Calculations on monoclinic Sr₄PN₃ in Cm with HISS (remark: doubtful: it relaxed to a cell whose proportions differ from the given one's by over 8%) yield an energy of mixing from SrN and SrP in the C2/m structure of 2.623 meV/atom.
With AM05, we obtain for Sr2PN in Cm (remark: doubtful: it includes the strain energy of another functional's geometry) an energy of mixing from SrN and SrP in the C2/m structure of 99.21 meV/atom.